Computed values

| Crystal | Space group | Functional | Result |
|---|---|---|---|
| In4PAsSb2 | R3m | GGA-PBE | cell volume per atom 32.2 Å3/atom |
| Sc3Ga2AlN6 | Cm | GGA-PBEsol | mean bond length between the Ga site and its 6 nearest neighbours 2.157 Å |